Q: What does r2SCAN give for Sn2Pt3S3Se7 in P3m1?
A: The DOS near E$_F$ (about ±0.4 eV) is 0.115 states/eV per atom.